According to DFT (PBEsol), a (001)-oriented surface of PdSi (palladium monosilicide) (space group P213) (film thickness 7.3 Å) (remark: doubtful: it includes the strain energy of another functional's geometry) has a γ_surf of 0.81 J/m^2.

According to PBE+D3(BJ), a sheet of β-InSe (space group P63/mmc) (2 layers) has a valence band maximum below the vacuum level of 5.66 eV.

According to DFT (r2SCAN), a (010)-oriented surface of TiAl (titanium aluminide) (space group C2/m) (film thickness 4.4 Å) has a DOS within ~0.2 eV of EF of 0.821 states/eV per atom.

At the DFT (PBE) level, the YSc3InN5(010) surface (space group Imm2) (film thickness 4.6 Å) shows an E_vac − E_CBM of 2.62 eV.

At the DFT (LDA) level, HfW (space group Cmmm) shows a DOS within ~0.2 eV of EF of 1.192 states/eV per atom and a Fermi velocity averaged over the Fermi surface of 5.024 10⁵ m/s.

At the DFT (PBEsol) level, Sb_Te (next to 1 Ti and 2 V) in a sheet of TiVTe4 (site fraction 1/24) shows a work function of 4.78 eV.

According to PBE0, Al10As2Sb3P5 (space group Pm) has a calculated bandgap of 2.09 eV.

At the DFT (PBEsol) level, the ordered Cs0.5K0.5(101) surface (space group P4/mmm) (film thickness 11.7 Å) shows a DOS within ~0.2 eV of EF of 0.934 states/eV per atom.

At the DFT (LDA) level, Br_Se in PdTeSe (space group P3m1) (site fraction 1/9) shows a DOS within ~0.4 eV of EF of 0.453 states/eV per atom.

According to r²SCAN+D3(BJ), BiSb3Se4Te2 (space group Pm) has a reciprocal of the direction-averaged inverse hole effective mass of 0.313 m_e.

According to DFT (PBE), V_Al⁰ in NbAl12 (space group Im-3) (26-atom supercell) has a DOS within ~0.4 eV of EF of 0.494 states/eV per atom.

At the MACE-MPA-0 (machine-learned potential) level, In5PAsSb3 (space group R3m) (remark: without LO-TO splitting) shows a maximum zone-center phonon frequency (no LO-TO splitting) of 280 cm^-1.

At the r²SCAN+rVV10 level, MgP2SnS6 (space group C2) shows a reciprocal of the direction-averaged inverse hole effective mass of 0.991 m_e.

At the DFT (PBEsol) level, Hf2GeSiO8 (space group I-4) shows an average ε∞ of 4.507, a static refractive index n(0) averaged over directions of 2.123 and a double refraction (ne − no) of -0.040.

According to DFT (PBE), a (001)-oriented surface of MnWO4 (manganese tungstate) (space group P2/c) (film thickness 5.0 Å) has a valence band maximum below the vacuum level of 5.85 eV.

According to DFT (PBEsol), Ga_Ti in Mg2TiGeO6 (space group R3) (site fraction 1/4) has a lattice parameter a of 5.017 Å, a unit cell dimension c of 13.76 Å, an average bond length at the dopant site (6 nearest neighbors) of 2.001 Å and a relative change in mean atomic volume of 0.022 %.

At the r²SCAN+D3(BJ) level, a sheet of vulcanite CuTe (space group Pmmn) (4 layers) shows a calculated bandgap of 0.00 eV.

At the vdW-DF-C09 level, a nanosheet of H4SnN2F2 (space group C2/m) (2-layer) shows a conduction-band effective mass of 0.41 m_e.

At the SevenNet-l3i5 (machine-learned potential) level, V_N⁰ (site 2 of 3) in Zr2Ti2CN3 (space group R3m) (pure-element reservoirs, 32-atom supercell) shows a formation energy E_f of 3.21 eV.

According to PBE+D3(BJ), a sheet of α-MgCl2 (space group R-3m) (3 layers) (remark: doubtful) has a mean interlayer distance of 5.862 Å.

According to DFT (PBE), TiCoNi2Al2 (space group P3m1) has a mean atomic volume of 12.4 Å³ per atom.

According to r²SCANh, SnSi2O6 (space group C2) has a calculated bandgap of 4.81 eV.

According to SevenNet-l3i5 (machine-learned potential), a neutral Zn vacancy (next to 3 S and 1 Se) in Zn3SSeTe (space group P3m1) (24-atom cell, from the pure elements) has a formation energy E_f of 2.35 eV.

According to DFT (PBEsol), V_In⁰ in ordered In0.5Ga0.5N (space group P3m1) (pure-element reservoirs, 36-atom supercell) has a formation energy E_f of 6.18 eV.